formula, symmetry, functional, remark, energy of formation [eV/atom]
tetragonal MgMoRu2, P4/mmm, PET-OMat-S (machine-learned potential), -, 0.0
TaNbCo3Ag, R3m, r2SCAN, -, 0.3
tetragonal Mg4ZnS4Te, I-4, MACE-MPA-0 (machine-learned potential), -, -1.2
orthorhombic Ni5As, Cmmm, r2SCAN, doubtful, -0.1